Calculated properties

single gas-phase pair of neutral K and Ni atoms, lowest-energy electronic solution found | scalar-relativistic r²SCAN | HOMO eigenvalue at an interatomic distance of 1.1 Å -3.40 eV | HOMO eigenvalue at an interatomic distance of 1.2 Å -3.30 eV | HOMO eigenvalue at an interatomic distance of 1.3 Å -3.21 eV | HOMO eigenvalue at an interatomic distance of 1.4 Å -3.16 eV | HOMO eigenvalue at an interatomic distance of 1.5 Å -3.14 eV | HOMO eigenvalue at an interatomic distance of 1.6 Å -3.17 eV
an isolated pair of neutral O and Ge atoms, lowest electronic state found | scalar-relativistic r²SCAN | HOMO eigenvalue at an interatomic distance of 1 Å -5.15 eV | HOMO eigenvalue at an interatomic distance of 1.1 Å -6.11 eV | HOMO eigenvalue at an interatomic distance of 1.2 Å -6.72 eV | HOMO eigenvalue at an interatomic distance of 1.3 Å -7.10 eV | HOMO eigenvalue at an interatomic distance of 1.4 Å -7.34 eV
single gas-phase pair of neutral Ne and Br atoms, lowest-energy electronic solution found | scalar-relativistic r²SCAN | HOMO eigenvalue at an interatomic distance of 0.15 Å -4.53 eV | HOMO eigenvalue at an interatomic distance of 0.2 Å -4.45 eV | HOMO eigenvalue at an interatomic distance of 0.25 Å -3.68 eV | HOMO eigenvalue at an interatomic distance of 0.3 Å -3.57 eV | HOMO eigenvalue at an interatomic distance of 0.35 Å -3.56 eV | HOMO eigenvalue at an interatomic distance of 0.4 Å -3.84 eV
single gas-phase pair of neutral Ag and Os atoms, lowest-energy electronic solution found | scalar-relativistic r²SCAN | HOMO eigenvalue at an interatomic distance of 0.9 Å -5.07 eV | HOMO eigenvalue at an interatomic distance of 1 Å -5.25 eV | HOMO eigenvalue at an interatomic distance of 1.1 Å -5.36 eV | HOMO eigenvalue at an interatomic distance of 1.2 Å -5.04 eV | HOMO eigenvalue at an interatomic distance of 1.3 Å -4.76 eV | HOMO eigenvalue at an interatomic distance of 1.4 Å -4.76 eV
single gas-phase pair of neutral Pd and Lu atoms, lowest-energy electronic solution found | scalar-relativistic r²SCAN | HOMO eigenvalue at an interatomic distance of 0.8 Å -3.56 eV | HOMO eigenvalue at an interatomic distance of 0.9 Å -3.52 eV | HOMO eigenvalue at an interatomic distance of 1 Å -3.48 eV | HOMO eigenvalue at an interatomic distance of 1.1 Å -3.37 eV | HOMO eigenvalue at an interatomic distance of 1.2 Å -3.25 eV | HOMO eigenvalue at an interatomic distance of 1.3 Å -3.12 eV
single gas-phase pair of neutral C and Mn atoms, lowest-energy electronic solution found | scalar-relativistic r²SCAN | HOMO eigenvalue at an interatomic distance of 1.4 Å -4.89 eV
single gas-phase pair of neutral P and Co atoms, lowest-energy electronic solution found | scalar-relativistic r²SCAN | HOMO eigenvalue at an interatomic distance of 0.2 Å -5.62 eV | HOMO eigenvalue at an interatomic distance of 0.25 Å -4.14 eV | HOMO eigenvalue at an interatomic distance of 0.3 Å -3.75 eV | HOMO eigenvalue at an interatomic distance of 0.35 Å -1.94 eV | HOMO eigenvalue at an interatomic distance of 0.4 Å -5.25 eV | HOMO eigenvalue at an interatomic distance of 0.45 Å -4.61 eV
single gas-phase pair of neutral N and V atoms, lowest-energy electronic solution found | scalar-relativistic r²SCAN | HOMO eigenvalue at an interatomic distance of 1.4 Å -4.56 eV
single gas-phase pair of neutral Xe and W atoms, lowest-energy electronic solution found | scalar-relativistic r²SCAN | HOMO eigenvalue at an interatomic distance of 2.6 Å -3.53 eV | HOMO eigenvalue at an interatomic distance of 2.8 Å -3.71 eV | HOMO eigenvalue at an interatomic distance of 3 Å -3.86 eV | HOMO eigenvalue at an interatomic distance of 3.25 Å -4.01 eV
single gas-phase pair of neutral S and Cd atoms, lowest-energy electronic solution found | scalar-relativistic r²SCAN | HOMO eigenvalue at an interatomic distance of 0.25 Å -8.11 eV | HOMO eigenvalue at an interatomic distance of 0.3 Å -6.37 eV | HOMO eigenvalue at an interatomic distance of 0.35 Å -6.14 eV | HOMO eigenvalue at an interatomic distance of 0.4 Å -3.02 eV | HOMO eigenvalue at an interatomic distance of 0.45 Å -2.18 eV | HOMO eigenvalue at an interatomic distance of 0.5 Å -2.35 eV
single gas-phase pair of neutral Si and Zn atoms, lowest-energy electronic solution found | scalar-relativistic r²SCAN | HOMO eigenvalue at an interatomic distance of 1.1 Å -5.61 eV | HOMO eigenvalue at an interatomic distance of 1.2 Å -5.71 eV | HOMO eigenvalue at an interatomic distance of 1.3 Å -5.80 eV | HOMO eigenvalue at an interatomic distance of 1.4 Å -5.89 eV | HOMO eigenvalue at an interatomic distance of 1.5 Å -5.80 eV | HOMO eigenvalue at an interatomic distance of 1.6 Å -5.62 eV
single gas-phase pair of neutral Be and Ca atoms, lowest-energy electronic solution found | scalar-relativistic r²SCAN | HOMO eigenvalue at an interatomic distance of 1.3 Å -3.74 eV | HOMO eigenvalue at an interatomic distance of 1.4 Å -3.75 eV | HOMO eigenvalue at an interatomic distance of 1.5 Å -3.77 eV | HOMO eigenvalue at an interatomic distance of 1.6 Å -3.79 eV | HOMO eigenvalue at an interatomic distance of 1.8 Å -3.60 eV | HOMO eigenvalue at an interatomic distance of 2 Å -3.08 eV
an isolated pair of neutral Ru and Rh atoms, lowest electronic state found | scalar-relativistic r²SCAN | HOMO eigenvalue at an interatomic distance of 0.3 Å -3.25 eV | HOMO eigenvalue at an interatomic distance of 0.35 Å -4.86 eV | HOMO eigenvalue at an interatomic distance of 0.4 Å -4.16 eV | HOMO eigenvalue at an interatomic distance of 0.45 Å -4.82 eV | HOMO eigenvalue at an interatomic distance of 0.5 Å -4.91 eV | HOMO eigenvalue at an interatomic distance of 0.6 Å -4.21 eV
an isolated pair of neutral Ar and Tc atoms, lowest electronic state found | scalar-relativistic r²SCAN | HOMO eigenvalue at an interatomic distance of 0.25 Å -5.22 eV | HOMO eigenvalue at an interatomic distance of 0.3 Å -4.95 eV | HOMO eigenvalue at an interatomic distance of 0.35 Å -4.89 eV | HOMO eigenvalue at an interatomic distance of 0.4 Å -4.21 eV | HOMO eigenvalue at an interatomic distance of 0.45 Å -4.80 eV | HOMO eigenvalue at an interatomic distance of 0.5 Å -5.44 eV
an isolated pair of neutral Ga and Ru atoms, lowest electronic state found | scalar-relativistic r²SCAN | HOMO eigenvalue at an interatomic distance of 1.3 Å -4.02 eV | HOMO eigenvalue at an interatomic distance of 1.4 Å -3.56 eV | HOMO eigenvalue at an interatomic distance of 1.5 Å -3.82 eV | HOMO eigenvalue at an interatomic distance of 1.6 Å -4.02 eV | HOMO eigenvalue at an interatomic distance of 1.8 Å -3.90 eV | HOMO eigenvalue at an interatomic distance of 2 Å -3.87 eV
an isolated pair of neutral He and As atoms, lowest electronic state found | scalar-relativistic r²SCAN | HOMO eigenvalue at an interatomic distance of 1.3 Å -4.89 eV | HOMO eigenvalue at an interatomic distance of 1.4 Å -4.82 eV | HOMO eigenvalue at an interatomic distance of 1.5 Å -4.78 eV | HOMO eigenvalue at an interatomic distance of 1.6 Å -4.75 eV | HOMO eigenvalue at an interatomic distance of 1.8 Å -4.64 eV | HOMO eigenvalue at an interatomic distance of 2 Å -5.24 eV